MoKRbCl₄Br₂ [No. 5] by hybrid DFT (HSE06) (remark: doubtful: the cell and its end members may not have kept one structure) → K₂MoCl₄Br₂–Rb₂MoCl₄Br₂ mixing energy (C2/m endmembers as reference) 1.501 meV/atom
Zn₂AuCa, (010) surface slab, ~10 Å thick, indexed on the ordered crystal's axes by hybrid DFT (HSE06) → calculated band gap E_g 0.00 eV